Computed values

When Ge replacing Si in UNi$_2$Si$_2$ (No. 69) (site fraction 1/12) is calculated with PBEsol, the unit-cell parameter a is 5.527 Å, the cell length b is 5.527 Å, the unit cell dimension c is 9.441 Å, the ⟨d⟩ from the doped site to its 5 NNs is 2.362 Å and the relative change in mean atomic volume is 0.602 %.
We ran r²SCAN on ordered Hf$_{0.25}$Zr$_{0.75}$P (No. 156) and found that its unit-cell parameter a is 3.697 Å and its unit cell dimension c is 12.52 Å.
We ran HSE06 on Ga$_6$PAs$_5$ (No. 5) and found that its unit-cell parameter a is 12.62 Å, its cell length b is 5.644 Å, its unit cell dimension c is 7.985 Å, its calculated density is 5.070 g/cm3, its mean nearest-neighbour distance is 2.423 Å and its conventional-cell β is 108.4 deg.
We ran r²SCAN on Co substituting for Fe (site 1 of 2) in dhcp FeH (P63/mmc) (25% Co) and found that its unit-cell parameter a is 2.631 Å, its unit cell dimension c is 8.856 Å, its ⟨d⟩ from the doped site to its 6 NNs is 1.793 Å and its relative change in mean atomic volume is -2.806 %.
We ran HSE06 on ScBiO$_4$ (No. 13) and found that its unit-cell parameter a is 4.881 Å, its cell length b is 5.790 Å, its unit cell dimension c is 5.306 Å, its calculated density is 7.043 g/cm3, its mean nearest-neighbour distance is 2.065 Å and its conventional-cell β is 91.42 deg.
We ran r²SCAN on S replacing Te (site 2 of 2) in ordered Ba$_{0.5}$Sr$_{0.5}$AgTeF (No. 99) (site fraction 1/8) and found that its unit-cell parameter a is 4.409 Å, its unit cell dimension c is 9.642 Å, its ⟨d⟩ from the doped site to its 4 NNs is 2.754 Å and its relative change in mean atomic volume is -2.100 %.
We ran r²SCAN on Sn replacing Co in Rb$_2$AgCoCl$_6$ (No. 225) (site fraction 1/4) and found that its unit-cell parameter a is 10.11 Å, its ⟨d⟩ from the doped site to its 6 NNs is 2.443 Å and its relative change in mean atomic volume is 6.576 %.
We ran r²SCAN on Ru replacing Zn (site 2 of 4) in 8H-ZnS (site fraction 1/24) and found that its unit-cell parameter a is 3.806 Å, its unit cell dimension c is 24.97 Å, its ⟨d⟩ from the doped site to its 4 NNs is 2.339 Å and its relative change in mean atomic volume is 0.066 %.
When Cd substituting for Cu (6-fold site) in CuFeSe2 (P-42m) (1 in 8) is calculated with r²SCAN, the unit-cell parameter a is 5.552 Å, the unit cell dimension c is 5.586 Å, the ⟨d⟩ from the doped site to its 6 NNs is 2.733 Å and the relative change in mean atomic volume is 3.319 %.
We ran r²SCAN on Ga replacing Sn in Pt$_6$PdSn (No. 123) (site fraction 1/4) and found that its unit-cell parameter a is 3.970 Å, its unit cell dimension c is 7.887 Å, its ⟨d⟩ from the doped site to its 12 NNs is 2.769 Å and its relative change in mean atomic volume is -1.045 %.
We ran PBEsol on N replacing O (next to 4 Sm) in pyrochlore Sm$_2$Ru$_2$O$_7$ (site fraction 1/28) and found that its unit-cell parameter a is 10.18 Å, its ⟨d⟩ from the doped site to its 4 NNs is 2.185 Å and its relative change in mean atomic volume is -0.120 %.
We ran PBEsol on Ni replacing Co (site 4 of 4) in RhCo$_3$ (No. 166) (4.17% Ni doping) and found that its unit-cell parameter a is 2.548 Å, its unit cell dimension c is 48.79 Å, its ⟨d⟩ from the doped site to its 12 NNs is 2.560 Å and its relative change in mean atomic volume is -0.025 %.